{"compound": "beta-MoSi2", "method": "HSE06", "calculated energy gap [eV]": 0.54}
{"compound": "AuTl3Bi", "space_group": "C2/m", "method": "r²SCAN, with independent particles", "imaginary part of the film's refractive index at 193 nm": 1.70, "film RI at 193 nm": 0.74, "absorber thickness for OD = 3 at λ = 193 nm [nm]": 68}
{"compound": "hexagonal Li8TiS6", "space_group": "P63cm, no. 185", "method": "HSE06, without spin-orbit coupling", "calculated photodiode band gap [eV]": 3.48}
{"compound": "monoclinic LiMnTiO4", "space_group": "C2/c, no. 15", "method": "r²SCAN+U", "volume [Å³ per atom]": 10.6}